First-principles data

compound	space group	method	remark	result
TlGdTi₂O₆	Cmc2₁	r2SCAN meta-GGA	-	largest atomic moment 6.87 μB; magnetisation 0.00 T; lead of parallel spins over the best other order -1 meV per magnetic atom
TiBr₂	P6₃/mmc	r2SCAN+D4	-	largest atomic moment 1.13 μB; magnetisation 0.00 T; lead of parallel spins over the best other order -80 meV per magnetic atom
NaNi₆O₁₂	P3̄1m	r2SCAN meta-GGA	the magnetic order is undecided	largest atomic moment 0.18 μB; magnetisation 0.05 T; size of the spin polarisation at Fermi level 99 %; lead of parallel spins over the best other order 0.0 meV per magnetic atom
CoPt₈	I4/mmm	r2SCAN meta-GGA	-	largest atomic moment 2.35 μB; magnetisation 0.37 T; size of the spin polarisation at Fermi level 16 %; lead of parallel spins over the best other order 18 meV per magnetic atom
Bi2CdMnO6	R3	r2SCAN+U	the magnetic order is undecided	largest atomic moment 2.67 μB; magnetisation 0.26 T; lead of parallel spins over the best other order 0.0 meV per magnetic atom
Ni₇Zn	Fm3̄m	r2SCAN meta-GGA	-	largest atomic moment 0.82 μB; magnetisation 0.59 T; size of the spin polarisation at Fermi level 64 %; lead of parallel spins over the best other order 46 meV per magnetic atom
Fe₃Al₄Si	P4/mmm	r2SCAN meta-GGA	-	largest atomic moment 0.48 μB; magnetisation 0.00 T; lead of parallel spins over the best other order -123 meV per magnetic atom
Fe₃Co₂Ir₃	P4/mmm	r2SCAN meta-GGA	-	largest atomic moment 3.08 μB; magnetisation 1.52 T; size of the spin polarisation at Fermi level 27 %; lead of parallel spins over the best other order 8 meV per magnetic atom
brannerite-type MnV₂O₆	C2/m	r2SCAN meta-GGA	the magnetic order is undecided	largest atomic moment 3.94 μB; magnetisation 0.00 T; lead of parallel spins over the best other order -1 meV per magnetic atom
Be₃CoS₄	P3m1	r2SCAN meta-GGA	-	largest atomic moment 2.05 μB; magnetisation 0.00 T; lead of parallel spins over the best other order -202 meV per magnetic atom
KVO₂	C2/m	r2SCAN+U	-	largest atomic moment 1.53 μB; magnetisation 0.00 T; lead of parallel spins over the best other order -15 meV per magnetic atom
Zn₃FeSe₄	Pmm2	r2SCAN meta-GGA	-	largest atomic moment 3.33 μB; magnetisation 0.00 T; lead of parallel spins over the best other order -93 meV per magnetic atom